Calculated properties

HSE06 predicts that the (100) surface of PtAu [P4/nmm] (d_slab = 11.2 Å) has an electron work function of 5.04 eV. LDA predicts that the (010) surface of Y5S6 [C2/m] (d_slab = 11.5 Å) has an electron work function of 3.22 eV.